- wurtzite AlN [P63mc], Cl on N's site, charge +2, no free-carrier scattering, 1e20 defects/cm³, averaged over directions: PBEsol (partly with r2SCAN force constants) + T-matrix and Boltzmann transport (remark: the same calculation in r2SCAN missed its lab check on dopants that give free carriers; the defect's scattering is probably a little low) lattice thermal conductivity κ_L at 300 K for a boundary mean free path of 20 nm 25.6 W m-1 K-1, lattice thermal conductivity κ_L at 300 K for a boundary mean free path of 100 nm 50.2 W m-1 K-1, lattice thermal conductivity κ_L at 300 K for a boundary mean free path of 1000 nm 88.4 W m-1 K-1